DFT results

Crystal  Symmetry  Case  Theory  Remark  Density of states within about 0.4 eV of the Fermi energy [states/eV per atom]
TiTa3C3  R3m  Sc substituting for Ta (site 1 of 3), 1 in 12  DFT-LDA  -  0.368
AlCu  P4/mmm  -  DFT (r2SCAN)  -  0.277
HfTa₂C₃  C2/m  P_C center (site 1 of 2), site fraction 1/15  DFT (r2SCAN)  -  0.268
Sn₃SiGe₄  P4̄3m  Al_Sn center, site fraction 1/12  DFT (PBE)  doubtful  0.134